DFT results

At the r²SCAN with HSE06 band edges level, manganese incorporated on the gallium sublattice (Mn_Ga) in ZnInGaO4 [R3m] (in the growth that favours it most) (remark: further charges may be stable) shows a formation energy with Fermi level at valence band top (charge +4) of -0.75 eV, a formation energy with Fermi level at valence band top (charge +1) of -1.09 eV and a formation energy with Fermi level at valence band top (charge 0) of -0.02 eV.

According to r²SCAN with HSE06 band edges, lanthanum incorporated on the barium sublattice (La_Ba) in orthorhombic Ba2SiO4 (site 4c at 0.01 0.25 0.19, in the growth that favours it most) (remark: further charges may be stable) has a formation energy with Fermi level in mid gap of -0.95 eV.